First-principles data

| compound | case | theory | remark | ¹⁷O NMR quadrupolar coupling parameter C_Q [MHz] | electric field gradient asymmetry parameter |
|---|---|---|---|---|---|
| low-density amorphous InGaZnO4 (5.53 g/cm³) | O atom (bonded to 1 In, 1 Ga and 1 Zn at 1.78 to 2.15 Å), quenched, defect-free, sample ID 4 | DFT (r2SCAN) | such values missed their lab check; a learned potential made the glass | 5.35 | 0.86 |